Computed values

With r²SCAN, we obtain for a (10-11) slab of AuSi2P3 (P3m1) a surface formation energy of 0.47 J m-2.
Calculations on the (211) surface of Ni2BeSi (Fm-3m) (no spin) with r²SCAN yield a surface formation energy of 2.12 J m-2.
Calculations on a (210) slab of cubic perovskite CaCoH3 with r²SCAN yield a surface formation energy of 1.32 J m-2.
With r2SCAN+rVV10, we obtain for a (10-11) slab of LiGa6Si (lithium gallium silicide) (R-3m) a surface formation energy of 1.12 J m-2.
With r²SCAN, we obtain for the (111) surface of Y5Th3B20 (P1) a surface formation energy of 1.64 J m-2.
With r²SCAN, we obtain for a (110) slab of LaPtSi2 (lanthanum platinum silicide) (Cmcm) a surface formation energy of 1.33 J m-2.
With r2SCAN+rVV10, we obtain for a (10-16) slab of Ca2PtInGaAs3 (P-6m2) a surface formation energy of 0.94 J m-2.
With r²SCAN, we obtain for a (101) slab of AgCuGa2Se4 (silver copper gallium selenide) (I-4) a surface formation energy of 0.38 J m-2.